DFT results

| crystal | symmetry | theory | remark | result | experiment |
|---|---|---|---|---|---|
| GaSn2Br4Cl | I4/mcm | DFT (r2SCAN) | - | formation energy from the elements -0.80 eV per atom | - |
| Ca3N | R-3 | DFT (r2SCAN) | the magnetic order is undecided | net magnetization 0.07 μB/atom | - |
| ZrTeS | P-3m1 | DFT (PBEsol) | - | line resistivity at 8 nm linewidth and 300 K (square cross-section) 71.5 μΩ-cm | - |
| TlGeI2Br | Pc | r²SCAN+rVV10 | - | calculated band gap 1.14 eV | - |
| InAlTe3 | Cc | a calculation of masses (PBEsol's bands fitted to HSE06's, with spin-orbit coupling) | - | assured HSE06 electron DOS effective mass 0.51 m_0 | - |
| clinopyroxene MgGeO3 | C2/c | r²SCAN+rVV10 | - | formation energy from the elements -2.41 eV per atom | MgGeO3 (phase not stated): formation enthalpy = -1208.3 kJ/mol (298 K) |
| Ca5Pd6Ge6 | Im-3m | a learned potential, Reuss's bound at 300 K, on a structure that the potential relaxed and DFT didn't | - | MLFF Reuss bound on the bulk modulus at T = 300 K 78 GPa | - |
| SmNb17O44 | I-4 | DFT (r2SCAN) | - | formation energy from the elements -2.93 eV per atom | - |
| ordered Na0.5Li0.5BaBi | P-6m2 | hybrid DFT (HSE06) | - | calculated min. direct gap 0.98 eV | - |
| NaAgAs2Te4 | R-3m | hybrid DFT (HSE06) | - | calculated band gap 0.68 eV | - |
| Mg3SbCl3 | Pm-3m | r²SCAN+rVV10 | - | V/N 23.4 Å³/atom | - |
| PbIBr | P21/m | r²SCAN+rVV10 | - | V/N 36.4 Å³/atom | - |
| YRhBi | F-43m | DFT (r2SCAN) | - | V/N 24.3 Å³/atom | - |
| TcNiIr | Cmcm | time-dependent r²SCAN | - | energy of the dominant peak in the electron energy-loss spectrum from time-dependent DFT 30.0 eV | - |
| CaLa2O4 | Fd-3m | DFT (r2SCAN) | - | static k value 17.0 | - |
| TiO(SO4) | Cmcm | r²SCAN+D4 | - | formation energy from the elements -2.26 eV per atom | TiO(SO4) (phase not stated): formation enthalpy = -1637 kJ/mol (298 K) |